DFT results

| Compound | Case | Functional | Remark | Result |
|---|---|---|---|---|
| clean Cu(111) | reaction Ru(EtCp)2 → Ru(EtCp)* + EtCp* (Ru(EtCp)2 = bis(ethylcyclopentadienyl)ruthenium) at a full inhibitor layer of octylphosphonic acid (bound by OctPO3H2 → PC8H18O3* + ½ H2; 5.4 per nm²), in-plane cell area 1.48 nm², pressure of the gas 10 Pa | transition-state theory on r2SCAN+rVV10 | not checked against measurements; a surface atom is drawn up, over an unknown barrier; from a constrained structure, not a true saddle; the inhibitors move aside, over an unknown barrier; with estimated vibrations | log10(ν / s⁻¹) of the reaction out of the adsorbed state at 250 °C 13.9; log10 of the forward rate constant from the adsorbed state (s⁻¹) at 250 °C -70.7 |
| clean TiN(100) | reaction MoO2Cl2 → MoO2Cl* + Cl* at a full inhibitor layer of hexafluoroacetylacetone (enol) (bound by Hhfac → C5HO2F6* + ½ H2; 2.8 per nm²), less one molecule per cell,, in-plane cell area 1.78 nm², pressure of the gas 10 Pa | transition-state theory on r2SCAN+rVV10 | not checked against measurements; its electronic state is in doubt; with estimated vibrations | log10(ν / s⁻¹) of the reaction out of the adsorbed state at 400 °C 13.2; log10 of the forward rate constant from the adsorbed state (s⁻¹) at 400 °C 8.1 |